## the reaction Ru(dmbd)(CO)3* + O* → Ru(CH3C(CH)C(CH2)CH3)(CO)3* + OH* on Ru(0001) precovered with 5.0 O per nm², 1.59 nm² cell, dmbd: 2,3-dimethylbutadiene
r2SCAN+rVV10//rev-vdW-DF2 results
remark: the same calculation in rev-vdW-DF2 missed its lab check on clean surfaces' barriers
activation energy relative to the separately adsorbed reactants: 1.58 eV

## surface step CH2CC* + O* → CHCC* + OH* on the (111) face of molybdenum
optB88-vdW//rev-vdW-DF2 results
remark: the same calculation in rev-vdW-DF2 missed its lab check
activation energy relative to the separately adsorbed reactants: 1.31 eV